Simulation summary

molybdenum triboride [R3̄m, No. 166]
functional: SCAN
calculated band gap: 0.0 eV

magnesium germanium nitride [R3m, No. 160], +0.5% uniaxial strain along [0001]
functional: r²SCAN50
volume: 11 Å³ per atom

CdZn₄Se₄Te [Imm2, No. 44], at 2 GPa
functional: PBEsol
calculated smallest direct gap: 0.758 eV

Sr₂TiPbO₆ [Fm3̄m, No. 225]
functional: MACE-MPA-0 (machine-learned potential)
longitudinal speed of sound in a polycrystal: 6.057 km/s
transverse speed of sound in a polycrystal: 3.309 km/s
elastic Debye temperature: 457.1 K

Ca₃STe₂ [I4/mmm, No. 139]
functional: HSE06
volume: 30 Å³ per atom

CdIn2SnN4 [I-42m]
functional: PBEsol
elastic constant C44: 76.57 GPa
Poisson's ratio (Hill average): 0.332
longitudinal speed of sound in a polycrystal: 5.369 km/s
transverse speed of sound in a polycrystal: 2.690 km/s
elastic Debye temperature: 360.6 K

IrRh [R-3m]
functional: TM
resistivity times mean free path, ρλ (in the basal plane): 3.579 10⁻¹⁶ Ω m²
resistivity times mean free path, ρλ (along c): 3.862 10⁻¹⁶ Ω m²

YScAs₂O₈ [I4̄m2, No. 119]
functional: PBEsol
hole mass (harmonic mean over directions): 2.673 m_e
shear modulus (Hill average): 63.00 GPa
Young's modulus (Hill average): 164.7 GPa
elastic constant C11: 241.9 GPa
elastic constant C12: 48.33 GPa
elastic constant C13: 101.1 GPa

LaIrZn [P6̄m2, No. 187], +2.4% uniaxial strain along [1-100]
functional: PBEsol
volume: 21 Å³ per atom

Mg₄ScAg [P4/mmm, No. 123]
functional: PET-MAD-S 1.6 (machine-learned potential)
remark: without LO-TO splitting
highest zone-center phonon frequency: 255 cm⁻¹

In₂AlBSb₄ [Amm2, No. 38]
functional: HSE06
lowest optical phonon at the zone centre (negative if imaginary): 38.24 cm⁻¹

NbMoCu6 [P4/mmm], on the lattice of NbMoAl6
functional: PBEsol+SOC
density of states within about 0.2 eV of the Fermi level: 1.127 states/eV per atom
largest spin moment on one atom: 1.306 μB
largest orbital moment on one atom, in size: 0.015 μB